According to r2SCAN, Ag2Mg5La (space group Immm) has a resistivity rise at 300 K of 0.35 % per K, a resistivity at 77 K of 3.3 μΩ cm, a resistivity of 8nm wire along best of three axes at 300 K of 24 μΩ cm, a current weighted mean free path at 300 K of 8.3 nm, a Drude lifetime at 300 K of 11 fs and an electronic thermal conductivity by Wiedemann Franz at 300 K of 43 W/(m K).

At the r2SCAN level, YB (space group R-3m) shows a resistivity rise at 300 K of 0.40 % per K, a resistivity at 77 K of 5.6 μΩ cm, a resistivity of 8nm wire along best of three axes at 300 K of 47 μΩ cm, a current weighted mean free path at 300 K of 3.1 nm, a Drude lifetime at 300 K of 6.6 fs and an electronic thermal conductivity by Wiedemann Franz at 300 K of 17 W/(m K).

At the PBEsol + spin-orbit coupling level, MoW3 (space group Fm-3m) shows a resistivity rise at 300 K of 0.37 % per K, a resistivity at 77 K of 0.83 μΩ cm, a resistivity of 8nm wire along best of three axes at 300 K of 18 μΩ cm, a current weighted mean free path at 300 K of 15 nm, a Drude lifetime at 300 K of 16 fs and an electronic thermal conductivity by Wiedemann Franz at 300 K of 110 W/(m K).

At the r2SCAN level, Mg6Si2N (space group Fm-3m) shows a resistivity rise at 300 K of 0.39 % per K, a resistivity at 77 K of 5.1 μΩ cm, a resistivity of 8nm wire along best of three axes at 300 K of 64 μΩ cm, a current weighted mean free path at 300 K of 5.5 nm, a Drude lifetime at 300 K of 9.5 fs and an electronic thermal conductivity by Wiedemann Franz at 300 K of 16 W/(m K).

According to PBEsol + spin-orbit coupling, monoclinic niobium ditelluride has a resistivity rise at 300 K of 0.35 % per K, a resistivity at 77 K of 19 μΩ cm, a resistivity of 8nm wire along best of three axes at 300 K of 70 μΩ cm, a current weighted mean free path at 300 K of 4.6 nm, a Drude lifetime at 300 K of 12 fs and an electronic thermal conductivity by Wiedemann Franz at 300 K of 7.5 W/(m K).

According to PBEsol + spin-orbit coupling, Sn3NiBa (space group I4mm) has a resistivity rise at 300 K of 0.35 % per K, a resistivity at 77 K of 3.9 μΩ cm, a resistivity of 8nm wire along best of three axes at 300 K of 40 μΩ cm, a current weighted mean free path at 300 K of 11 nm, a Drude lifetime at 300 K of 15 fs and an electronic thermal conductivity by Wiedemann Franz at 300 K of 36 W/(m K).

At the r2SCAN level, L12 AlZr3 shows a resistivity rise at 300 K of 0.36 % per K, a resistivity at 77 K of 5.7 μΩ cm, a resistivity of 8nm wire along best of three axes at 300 K of 55 μΩ cm, a current weighted mean free path at 300 K of 4.3 nm, a Drude lifetime at 300 K of 9.5 fs and an electronic thermal conductivity by Wiedemann Franz at 300 K of 20 W/(m K).

At the r2SCAN level, beta-brass (ZnCu) (space group Pm-3m) shows a resistivity rise at 300 K of 0.35 % per K, a resistivity at 77 K of 0.73 μΩ cm, a resistivity of 8nm wire along best of three axes at 300 K of 11 μΩ cm, a current weighted mean free path at 300 K of 19 nm, a Drude lifetime at 300 K of 13 fs and an electronic thermal conductivity by Wiedemann Franz at 300 K of 190 W/(m K).

At the r2SCAN level, D0a Cu3Ti shows a resistivity rise at 300 K of 0.37 % per K, a resistivity at 77 K of 4.2 μΩ cm, a resistivity of 8nm wire along best of three axes at 300 K of 27 μΩ cm, a current weighted mean free path at 300 K of 4.5 nm, a Drude lifetime at 300 K of 12 fs and an electronic thermal conductivity by Wiedemann Franz at 300 K of 26 W/(m K).

According to r2SCAN, CrB-type tantalum monoboride has a resistivity rise at 300 K of 0.44 % per K, a resistivity at 77 K of 0.90 μΩ cm, a resistivity of 8nm wire along best of three axes at 300 K of 23 μΩ cm, a current weighted mean free path at 300 K of 18 nm, a Drude lifetime at 300 K of 21 fs and an electronic thermal conductivity by Wiedemann Franz at 300 K of 81 W/(m K).

According to r2SCAN, Al6AuPtLa2 (space group P4mm) has a resistivity rise at 300 K of 0.37 % per K, a resistivity at 77 K of 4.1 μΩ cm, a resistivity of 8nm wire along best of three axes at 300 K of 45 μΩ cm, a current weighted mean free path at 300 K of 8.0 nm, a Drude lifetime at 300 K of 11 fs and an electronic thermal conductivity by Wiedemann Franz at 300 K of 28 W/(m K).

According to r2SCAN, La5Sb3Br (space group P6_3/mcm) has a resistivity rise at 300 K of 0.34 % per K, a resistivity at 77 K of 16 μΩ cm, a resistivity of 8nm wire along best of three axes at 300 K of 54 μΩ cm, a current weighted mean free path at 300 K of 4.7 nm, a Drude lifetime at 300 K of 12 fs and an electronic thermal conductivity by Wiedemann Franz at 300 K of 9.4 W/(m K).

According to r2SCAN, ZnIrRhHf (space group F-43m) has a resistivity rise at 300 K of 0.35 % per K, a resistivity at 77 K of 1.8 μΩ cm, a resistivity of 8nm wire along best of three axes at 300 K of 79 μΩ cm, a current weighted mean free path at 300 K of 49 nm, a Drude lifetime at 300 K of 66 fs and an electronic thermal conductivity by Wiedemann Franz at 300 K of 71 W/(m K).

According to PBEsol + spin-orbit coupling, SnSc3B (space group Pm-3m) has a resistivity rise at 300 K of 0.41 % per K, a resistivity at 77 K of 6.8 μΩ cm, a resistivity of 8nm wire along best of three axes at 300 K of 120 μΩ cm, a current weighted mean free path at 300 K of 9.6 nm, a Drude lifetime at 300 K of 31 fs and an electronic thermal conductivity by Wiedemann Franz at 300 K of 12 W/(m K).

At the r2SCAN level, In2RhLi (space group Fm-3m) shows a resistivity rise at 300 K of 0.35 % per K, a resistivity at 77 K of 1.7 μΩ cm, a resistivity of 8nm wire along best of three axes at 300 K of 20 μΩ cm, a current weighted mean free path at 300 K of 11 nm, a Drude lifetime at 300 K of 11 fs and an electronic thermal conductivity by Wiedemann Franz at 300 K of 84 W/(m K).

At the r2SCAN level, Cu4Nb5Si4 (space group I4/m) shows a resistivity rise at 300 K of 0.39 % per K, a resistivity at 77 K of 4.0 μΩ cm, a resistivity of 8nm wire along best of three axes at 300 K of 59 μΩ cm, a current weighted mean free path at 300 K of 8.3 nm, a Drude lifetime at 300 K of 22 fs and an electronic thermal conductivity by Wiedemann Franz at 300 K of 21 W/(m K).

At the r2SCAN level, Al2Au2Tb (space group P4/nmm) shows a resistivity rise at 300 K of 0.35 % per K, a resistivity at 77 K of 3.7 μΩ cm, a resistivity of 8nm wire along best of three axes at 300 K of 28 μΩ cm, a current weighted mean free path at 300 K of 7.0 nm, a Drude lifetime at 300 K of 8.5 fs and an electronic thermal conductivity by Wiedemann Franz at 300 K of 40 W/(m K).

According to r2SCAN, Al3FeSi2 (space group Pbcn) has a resistivity rise at 300 K of 0.40 % per K, a resistivity at 77 K of 7.2 μΩ cm, a resistivity of 8nm wire along best of three axes at 300 K of 53 μΩ cm, a current weighted mean free path at 300 K of 4.0 nm, a Drude lifetime at 300 K of 8.8 fs and an electronic thermal conductivity by Wiedemann Franz at 300 K of 9.9 W/(m K).

At the r2SCAN level, Ga8Rh3Y3 (space group Immm) shows a resistivity rise at 300 K of 0.36 % per K, a resistivity at 77 K of 10 μΩ cm, a resistivity of 8nm wire along best of three axes at 300 K of 64 μΩ cm, a current weighted mean free path at 300 K of 3.9 nm, a Drude lifetime at 300 K of 8.2 fs and an electronic thermal conductivity by Wiedemann Franz at 300 K of 12 W/(m K).

According to PBEsol + spin-orbit coupling, ZnAu4AgMg2 (space group P4/mmm) has a resistivity rise at 300 K of 0.34 % per K, a resistivity at 77 K of 1.6 μΩ cm, a resistivity of 8nm wire along best of three axes at 300 K of 18 μΩ cm, a current weighted mean free path at 300 K of 14 nm, a Drude lifetime at 300 K of 11 fs and an electronic thermal conductivity by Wiedemann Franz at 300 K of 100 W/(m K).

According to r2SCAN, Zn2Sr (space group Imma) has a resistivity rise at 300 K of 0.34 % per K, a resistivity at 77 K of 9.8 μΩ cm, a resistivity of 8nm wire along best of three axes at 300 K of 68 μΩ cm, a current weighted mean free path at 300 K of 5.1 nm, a Drude lifetime at 300 K of 7.5 fs and an electronic thermal conductivity by Wiedemann Franz at 300 K of 16 W/(m K).

According to r2SCAN, Mg6Cu16Si7 (space group Fm-3m) has a resistivity rise at 300 K of 0.38 % per K, a resistivity at 77 K of 1.5 μΩ cm, a resistivity of 8nm wire along best of three axes at 300 K of 39 μΩ cm, a current weighted mean free path at 300 K of 18 nm, a Drude lifetime at 300 K of 20 fs and an electronic thermal conductivity by Wiedemann Franz at 300 K of 63 W/(m K).

According to r2SCAN, AlNb4C3 MAX phase has a resistivity rise at 300 K of 0.43 % per K, a resistivity at 77 K of 4.0 μΩ cm, a resistivity of 8nm wire along best of three axes at 300 K of 53 μΩ cm, a current weighted mean free path at 300 K of 5.6 nm, a Drude lifetime at 300 K of 12 fs and an electronic thermal conductivity by Wiedemann Franz at 300 K of 17 W/(m K).

At the r2SCAN level, Ti5Si3C (space group P63/mcm) shows a resistivity rise at 300 K of 0.39 % per K, a resistivity at 77 K of 8.1 μΩ cm, a resistivity of 8nm wire along best of three axes at 300 K of 45 μΩ cm, a current weighted mean free path at 300 K of 2.9 nm, a Drude lifetime at 300 K of 8.0 fs and an electronic thermal conductivity by Wiedemann Franz at 300 K of 12 W/(m K).

At the r2SCAN level, Ba3Ge2N2 (space group P2_1/m) shows a resistivity rise at 300 K of 0.39 % per K, a resistivity at 77 K of 10 μΩ cm, a resistivity of 8nm wire along best of three axes at 300 K of 30 μΩ cm, a current weighted mean free path at 300 K of 9.1 nm, a Drude lifetime at 300 K of 20 fs and an electronic thermal conductivity by Wiedemann Franz at 300 K of 11 W/(m K).

At the r2SCAN level, IrRhLa2B2N2 (space group P-4m2) shows a resistivity rise at 300 K of 0.43 % per K, a resistivity at 77 K of 2.2 μΩ cm, a resistivity of 8nm wire along best of three axes at 300 K of 50 μΩ cm, a current weighted mean free path at 300 K of 14 nm, a Drude lifetime at 300 K of 19 fs and an electronic thermal conductivity by Wiedemann Franz at 300 K of 38 W/(m K).

According to r2SCAN, Zn2Pd3Ba (space group P6/mmm) has a resistivity rise at 300 K of 0.35 % per K, a resistivity at 77 K of 1.9 μΩ cm, a resistivity of 8nm wire along best of three axes at 300 K of 10 μΩ cm, a current weighted mean free path at 300 K of 17 nm, a Drude lifetime at 300 K of 20 fs and an electronic thermal conductivity by Wiedemann Franz at 300 K of 74 W/(m K).

According to r2SCAN, Cu2Y (space group Imma) has a resistivity rise at 300 K of 0.35 % per K, a resistivity at 77 K of 6.0 μΩ cm, a resistivity of 8nm wire along best of three axes at 300 K of 30 μΩ cm, a current weighted mean free path at 300 K of 5.1 nm, a Drude lifetime at 300 K of 8.6 fs and an electronic thermal conductivity by Wiedemann Franz at 300 K of 24 W/(m K).

According to r2SCAN, GaSmSb2 (space group C222_1) has a resistivity rise at 300 K of 0.35 % per K, a resistivity at 77 K of 8.0 μΩ cm, a resistivity of 8nm wire along best of three axes at 300 K of 61 μΩ cm, a current weighted mean free path at 300 K of 10 nm, a Drude lifetime at 300 K of 11 fs and an electronic thermal conductivity by Wiedemann Franz at 300 K of 18 W/(m K).

At the r2SCAN level, Sc2RuIn (space group P4/mmm) shows a resistivity rise at 300 K of 0.36 % per K, a resistivity at 77 K of 2.2 μΩ cm, a resistivity of 8nm wire along best of three axes at 300 K of 16 μΩ cm, a current weighted mean free path at 300 K of 14 nm, a Drude lifetime at 300 K of 19 fs and an electronic thermal conductivity by Wiedemann Franz at 300 K of 54 W/(m K).

According to r2SCAN, Nb3SiC (space group Cmcm) has a resistivity rise at 300 K of 0.41 % per K, a resistivity at 77 K of 4.3 μΩ cm, a resistivity of 8nm wire along best of three axes at 300 K of 34 μΩ cm, a current weighted mean free path at 300 K of 4.6 nm, a Drude lifetime at 300 K of 9.3 fs and an electronic thermal conductivity by Wiedemann Franz at 300 K of 19 W/(m K).

At the PBEsol + spin-orbit coupling level, Zr4C2SbSe (space group P-6m2) shows a resistivity rise at 300 K of 0.39 % per K, a resistivity at 77 K of 3.7 μΩ cm, a resistivity of 8nm wire along best of three axes at 300 K of 36 μΩ cm, a current weighted mean free path at 300 K of 8.6 nm, a Drude lifetime at 300 K of 13 fs and an electronic thermal conductivity by Wiedemann Franz at 300 K of 30 W/(m K).